Computed values

DFT (PBEsol) run on Hf0.5Zr0.5O2 (polar orthorhombic, No. 29) doped with Gd and Ta on 6.25% and 6.25% of the cation sites respectively, stress-free, one quasi-random Hf14Zr14Gd2Ta2O64 cell, single domain, axis 1 the long one and 3 along the polarization as counted from fluorite (remark: not checked against measurements) finished: piezoelectric tensor component d33 = -2.5 pm/V, piezoelectric tensor component d31 = -2.8 pm/V, piezoelectric tensor component d32 = -2.3 pm/V, piezoelectric tensor component d15 = -2.8 pm/V, piezoelectric tensor component d24 = 9.2 pm/V, effective thin-film piezoelectric constant d33,f, clamped in plane, along c = -4.17 pm/V
DFT (PBEsol) run on wurtzite AlN with Zn on 4.17% of the cation sites and O on 4.17% of the anion sites, stress-free, one quasi-random Al46Zn2N46O2 cell, single domain (remark: the same calculation in r2SCAN+rVV10 missed its lab check) finished: piezoelectric tensor component d33 = 6.0 pm/V, piezoelectric tensor component d31 = -2.5 pm/V, piezoelectric tensor component d15 = -3.2 pm/V, effective thin-film piezoelectric constant d33,f, clamped in plane, along c = 4.48 pm/V
HSE06 hybrid DFT run on wurtzite GaN with Mg on 25% of the cation sites and Ta on 12.5% of the cation sites, stress-free, one quasi-random Ga30Mg12Ta6N48 cell, single domain (remark: the same calculation in r2SCAN+rVV10 missed its lab check) finished: piezoelectric tensor component d33 = 6.4 pm/V, piezoelectric tensor component d31 = -2.5 pm/V, piezoelectric tensor component d15 = -2.9 pm/V, effective thin-film piezoelectric constant d33,f, clamped in plane, along c = 4.52 pm/V
r2SCAN+rVV10 run on polar orthorhombic (Pca21) HfO2 with Ce on 12.5% of the cation sites, with the dopants filling adjacent cation planes in turn, normal to the polar phase's c axis, stress-free, Hf28Ce4O64 cell, single domain, axis 1 the long one and 3 along the polarization as counted from fluorite (remark: not checked against measurements) finished: piezoelectric tensor component d33 = -2.5 pm/V, piezoelectric tensor component d31 = -2.2 pm/V, piezoelectric tensor component d32 = -2.2 pm/V, piezoelectric tensor component d15 = -1.7 pm/V, piezoelectric tensor component d24 = 6.5 pm/V, effective thin-film piezoelectric constant d33,f, clamped in plane, along c = -3.97 pm/V
r2SCAN meta-GGA run on polar orthorhombic (Pca21) ZrO2 with V on 12.5% of the cation sites and N on 6.25% of the anion sites, stress-free, one quasi-random Zr28V4O60N4 cell, single domain, axis 1 the long one and 3 along the polarization as counted from fluorite (remark: not checked against measurements; the polar phase is strongly distorted; a more distorted form of the stress-free polar phase is lower) finished: piezoelectric tensor component d33 = -2.7 pm/V, piezoelectric tensor component d31 = -7.2 pm/V, piezoelectric tensor component d32 = -0.3 pm/V, piezoelectric tensor component d15 = -8.4 pm/V, piezoelectric tensor component d24 = 12.2 pm/V, effective thin-film piezoelectric constant d33,f, clamped in plane, along c = -4.31 pm/V
DFT-LDA run on wurtzite Ga0.75Sc0.25N doped with 8.33% La on the cation sites, stress-free, one quasi-random Ga32Sc12La4N48 cell, single domain (remark: the same calculation in r2SCAN+rVV10 missed its lab check) finished: piezoelectric tensor component d33 = 15.4 pm/V, piezoelectric tensor component d31 = -6.0 pm/V, piezoelectric tensor component d15 = -6.3 pm/V, effective thin-film piezoelectric constant d33,f, clamped in plane, along c = 9.18 pm/V
DFT (PBEsol) run on wurtzite GaN doped with 29.2% Sc on the cation sites, stress-free, one quasi-random Ga34Sc14N48 cell, single domain (remark: the same calculation in r2SCAN+rVV10 missed its lab check) finished: piezoelectric tensor component d33 = 10.4 pm/V, piezoelectric tensor component d31 = -4.2 pm/V, piezoelectric tensor component d15 = -3.6 pm/V, effective thin-film piezoelectric constant d33,f, clamped in plane, along c = 6.31 pm/V
r2SCAN+rVV10 run on wurtzite Al0.83Sc0.17N with Y on 2.08% of the cation sites, stress-free, one quasi-random Al39Sc8YN48 cell, single domain (remark: this method missed its lab check) finished: piezoelectric tensor component d33 = 10.7 pm/V, piezoelectric tensor component d31 = -4.2 pm/V, piezoelectric tensor component d15 = -3.1 pm/V, effective thin-film piezoelectric constant d33,f, clamped in plane, along c = 6.97 pm/V